First-principles data

Formula & Case & Functional & Mean bond length from Ni to the ligand's O [Å] & Mean bond length from Ni to hydroxide [Å] & Mean bond length from Ni to water [Å] & Number of hydrogen bonds donated to the outer waters & Number of hydrogen bonds accepted from the outer waters \\
\hline
water-solvated [Ni(HO$_{2}$)(OH)(H$_{2}$O)$_{4}$] complex & octahedral, triplet, ligand bound by 1 O, protonated at O; ligand, in any protonation state: peroxide & B3LYP-D4/C-PCM with 12 explicit outer waters & 2.077 & 2.050 & 2.129 & 9 & 7 \\